PBE0-D3(BJ) predicts that the gas-phase reaction P(SMe)3 → P(SMe)2 + SMe has a P-S distance to the leaving ligand in the reactant of 2.114 Å, a total Wiberg-Mayer bond order to the leaving ligand of 0.97, a relaxed force constant of the bond that breaks of 193 N/m, a Bader charge on the leaving ligand in the reactant of -0.33 e and an electronic dissociation energy to unrelaxed fragments of 267 kJ/mol.